Task: estimate the ωB97X-D3(BJ) result for gaseous CaBr2⁺ (doublet, cation of: calcium dibromide).
Answer: Ca-Br distance (center to ligand) 2.618 Å and Br-Ca-Br angle 67 degrees